Calculated properties

DFT (PBEsol) run on MnAu8Cu2, film, in (110) orientation,, ~8 Å thick, indexed on the ordered crystal's axes, outermost Au replaced by Pd finished: mean NN distance = 2.626 angstrom, vertical distance between the top and bottom atoms = 6.885 angstrom, first-neighbor distance from a substitutional site to the film's host atoms = 2.526 angstrom